| Crystal | Space group | Case | Functional | Minimum direct G0W0 band gap (HSE06 starting point) [eV] | G0W0 offset of the lowest direct gap above the band gap (HSE06 starting point) [eV] |
|---|---|---|---|---|---|
| LiAsF6 | #148 | start: HSE06 | G₀W₀@HSE06 | 12.03 | 0.01 |